Calculated properties

Within HSE06 hybrid DFT, InZnPdBa (space group R3m) (lattice fixed to that of BaAuZnIn) is found to have a lowest optical phonon at the zone centre (negative if imaginary) of 52.06 cm⁻¹. K2SeO4 (dipotassium selenate) (space group I4/mmm) was studied in MACE-MPA-0 (machine-learned potential) (remark: without LO-TO splitting), where its highest zone-center phonon equals 621 cm-1. Mo2N (dimolybdenum nitride) (space group R-3m) (at 8 gigapascals) was studied in AM05, where its density of states within about 0.2 eV of the Fermi level equals 0.547 states/eV per atom and its mean Fermi velocity equals 4.277 10⁵ m/s. Within r2SCAN+D3(BJ), Ag2ZrCl6 (space group R-3) (-1% biaxial strain in the (0001) plane) (remark: without LO-TO splitting) is found to have a highest zone-center phonon of 329 cm-1.